Simulation summary

PBEsol predicts that the Se_Cl defect (site 4 of 4) in KMo2O2Cl7 in C2/c, No. 15 (site fraction 1/14) has an energy of substitution of 1.54 eV. r²SCAN gives Sr4Ca2SSe3Te2 in C2/m, No. 12 a formation energy per atom of -2.19 eV per atom. r²SCAN+D3(BJ)-ATM predicts that the Cd_Al defect (next to 6 Pt and 6 W) in WPtAl in I-4m2, No. 119 (site fraction 1/8) has a density of states within about 0.4 eV of the Fermi energy of 0.465 states/eV per atom. PBEsol predicts that the (10-10) surface of Zr3IrGa5 in P-62m (11.5 Å film) has a calculated bandgap of 0.00 eV. LDA predicts that the Ba_K defect (6-fold site) in K2NaBP2 in C2/m, No. 12 (site fraction 1/12) (remark: doubtful: the moment doesn't fit the electron count, so bands are partly filled on this k-mesh) has a net spin magnetic moment per cell of 0.748 μB and a highest spin moment of any atom of 0.141 μB. HSE06 predicts that a K4CdBi2(11-20) slab in R-3m, No. 166 (9.1-Å-thick slab) has a calculated bandgap of 0.55 eV. r²SCAN gives the Va_Al^0 defect (5-fold site) in SrPtAl6 in P4/mmm, No. 123 (pure-element reservoirs, 32-atom supercell) (remark: doubtful) an E_f of 1.36 eV. PBEsol predicts that Nb7C3N4 in P-6m2, No. 187 has a K0 of 314 GPa.